Q: What does DFT (PBE) give for δ′-NbN (P63/mmc)?
A: The formation energy is -0.98 eV/atom.
In experiments on NbN (phase not stated), the formation enthalpy is -59 kcal/mol (298 K).

Q: What does rev-vdW-DF2 give for a 2D slab of Pb2 S3 Sn2 Te1?
A: The formation energy is -0.44 eV/atom.

Task: estimate the MACE-MPA-0 (machine-learned potential) result for Au1 Cu1 O2 (R-3m).
Answer: formation energy -0.18 eV/atom

Task: estimate the DFT-LDA result for In4PAs2Sb (Pmm2).
Answer: formation energy -0.17 eV/atom

Q: What does DFT (PBEsol) give for TaSbO5 (Pmmm)?
A: The formation energy is -2.08 eV/atom.

Task: estimate the optB88-vdW result for Sc5Ru3 (P63/mcm) (remark: doubtful: it includes the strain energy of another functional's geometry).
Answer: formation energy -0.51 eV/atom

Q: What does DFT-LDA give for Sn1 Te4 Ti1 (P3m1) (remark: doubtful: it includes the strain energy of another functional's geometry)?
A: The formation energy is -0.32 eV/atom.

Q: What does PBE+D3(BJ) give for W4S3Se5 (Cm) (Cm order with 40% unlike pairs)?
A: The formation energy is -0.70 eV/atom.

Q: What does DFT (PBEsol) give for Ir4 Nb1 Ta3 (I4/mmm)?
A: The formation energy is -0.57 eV/atom.

Task: estimate the r2SCAN meta-GGA result for O6 Pb2 Se1 Te1 (Pm) (remark: doubtful: it includes the strain energy of another functional's geometry).
Answer: formation energy -1.21 eV/atom

Q: What does PET-MAD-S 1.6+D3(BJ) (machine-learned potential) give for InGaAs2 (P3m1)?
A: The formation energy is -0.37 eV/atom.

Task: estimate the DFT (PBE) result for Ag1 As1 Se2 (P3m1).
Answer: formation energy -0.06 eV/atom
Experimentally, Ag1 As1 Se2 (phase not stated) has a formation enthalpy of -54.4 kJ/mol, or -0.141 eV/atom (298 K, EMF).

Q: What does DFT (PBE) give for ZnCdIn4Se8 (C2) (remark: doubtful: it includes the strain energy of another functional's geometry)?
A: The formation energy is -0.57 eV/atom.

Task: estimate the DFT (PBE) result for Cu2 La2 O6 Pb1 (I4/mmm).
Answer: formation energy -1.95 eV/atom

Task: estimate the optB88-vdW result for Al10 Mo1 W1 (P312) (remark: doubtful: it includes the strain energy of another functional's geometry).
Answer: formation energy -0.19 eV/atom

Task: estimate the PET-OMAD-S+D3(BJ) (machine-learned potential) result for Ga1 In3 S1 Se3 (P3m1).
Answer: formation energy -0.47 eV/atom